DFT results

We ran RPBE//rev-vdW-DF2 on the elementary step CH3CH2I* → C2H5* + I* on I-covered Mo(110) with 5.3 preadsorbed I atoms per nm² (cell cross-section 1.12 nm^2) and found that its energy of the transition state less that on the clean surface, both relative to the gas is 1.54 eV.

We ran r²SCAN+rVV10//rev-vdW-DF2 on the splitting of surface-bound N2H4 into 2 surface-bound NH2 fragments on iridium(111) with a pre-existing chlorine coverage of 7.8 atoms per nm² (cell cross-section 1.03 nm^2) (remark: the same calculation in rev-vdW-DF2 missed its lab check on clean surfaces' barriers; the search may have missed a lower arrangement of the layer; the saddle is mainly another motion than the bond's breaking) and found that its energy of the transition state less that on the clean surface, both relative to the gas is 0.44 eV.

We ran RPBE//rev-vdW-DF2 on the reaction CH3CH(CH3)OH* → CH3C(CH3)OH* + H* on Ru(0001) precovered with 1.9 chd per nm² (1.59 nm² cell, chd: 1,3-cyclohexadiene) (remark: the clean surface's cell may differ in width) and found that its energy of the transition state less that on the clean surface, both relative to the gas is 0.33 eV.

When the reaction Rh(CH2CHCHCH2)(Cp)* → Rh(CH2CHCHCH)(Cp)* + H* on Rh(111) precovered with 5.7 NH per nm² (cell cross-section 1.57 nm^2) is calculated with RPBE//rev-vdW-DF2 (remark: it binds differently on the clean surface), the energy of the transition state less that on the clean surface, both relative to the gas is 2.24 eV.